ZrTa₃C₄(010) surface (#11), 6.4 Å thin film / DFT-PBE / density of states within about 0.2 eV of the Fermi energy: 0.456 states/eV per atom
ordered W₀.₅Mo₀.₅N(112̄0) surface (#156), 8.7 Å thin film / DFT-PBEsol / average nearest-neighbor distance: 1.979 angstrom / slab thickness between the outermost nuclei: 7.578 angstrom / closest atom–atom distance: 1.921 angstrom
ordered In₀.₇₅Ga₀.₂₅S, 2D form / DFT-PBEsol (remark: doubtful) / electron affinity (EA): 4.52 eV
Zn2PBr (P3m1) / PET-MAD-S 1.6+D3(BJ) (machine-learned potential) / formation enthalpy: -0.54 eV atom⁻¹
orthorhombic PbCl₂(010) surface, 4.5 Å thin film / DFT (r2SCAN) / electron affinity (EA): 3.76 eV
Mg4H2O5 (P-3m1), sheet, 1 layer / revPBE+D3(BJ) (remark: doubtful) / electron effective mass: 0.91 m_0
CoNiO2 (R-3m), H substituting for O, 1 in 14 / DFT-PBE / density of states within about 0.4 eV of the Fermi energy: 0.644 states/eV per atom / spin polarization near the Fermi level: -69.06 % / total spin moment per cell: 6.087 μ_B / maximum spin magnetic moment on a single atom: 2.339 μ_B
Cd4Se3Te (P4/mmm), Bi substituting for Te, 1 in 4 / MACE-MPA-0 (machine-learned potential) / ΔE_sub: 0.91 eV
Ge₆TeS₅, 2D form / DFT-PBE / formation enthalpy: -0.18 eV atom⁻¹
TiW (Pm-3m) / DFT-PBE / density of states within about 0.4 eV of the Fermi energy: 1.496 states/eV per atom
Fe₃Co₂Ni (#123), neutral Ni vacancy (VNi), 24 atoms per supercell / DFT-PBEsol / density of states within about 0.4 eV of the Fermi energy: 0.873 states/eV per atom / spin polarization near the Fermi level: -66.17 % / total spin moment per cell: 49.31 μ_B / maximum spin magnetic moment on a single atom: 2.763 μ_B
LaSi₂NbO₈ (#119) / MACE-MPA-0 (machine-learned potential) / bulk modulus: 162 GPa
Hf3Ta5C5 (Cm) / DFT-PBEsol / atomic volume: 13.5 A^3/atom
rock-salt NbC (Fm-3m), (110) surface, 9.4 Å film / DFT-PBEsol / vacuum work function: 3.87 eV; vs observed: NbC (Fm-3m): work function 4.02 eV (298 K)
TiPtSi₂(100) surface (#31), 4.0 Å thin film / DFT-PBEsol / surface formation energy: 1.36 J m⁻²
ordered Ta₀.₅Nb₀.₅S₂ (#194), neutral S vacancy (VS) (next to 3 Nb), vs. pure elements, 36 atoms/cell / PET-OMAD-S (machine-learned potential) (remark: doubtful: it includes the strain energy of another functional's geometry) / E_form: 2.10 eV